r2SCAN meta-GGA run on tetragonal RuNbO₄ (ruthenium niobium oxide) [I4₁md] finished: Ru-projected ⟨ωph⟩ = 246 cm^-1, Nb-projected ⟨ωph⟩ = 217 cm^-1, O-projected ⟨ωph⟩ = 457 cm^-1
r2SCAN meta-GGA run on orthorhombic Ca₂MnGaS₅ (calcium manganese gallium sulfide) [Cmc2₁] finished: Ca-projected ⟨ωph⟩ = 164 cm^-1, Mn-projected ⟨ωph⟩ = 182 cm^-1, Ga-projected ⟨ωph⟩ = 183 cm^-1, S-projected ⟨ωph⟩ = 230 cm^-1
r²SCAN+rVV10 run on orthorhombic SrLaAuTe₃ (strontium lanthanum gold telluride) [Pnma] finished: Sr-projected ⟨ωph⟩ = 90 cm^-1, La-projected ⟨ωph⟩ = 102 cm^-1, Au-projected ⟨ωph⟩ = 50 cm^-1, Te-projected ⟨ωph⟩ = 98 cm^-1
r2SCAN meta-GGA run on monoclinic Cu₃AsSe₂S₂ [C2] finished: Cu-projected ⟨ωph⟩ = 123 cm^-1, As-projected ⟨ωph⟩ = 178 cm^-1, Se-projected ⟨ωph⟩ = 148 cm^-1, S-projected ⟨ωph⟩ = 251 cm^-1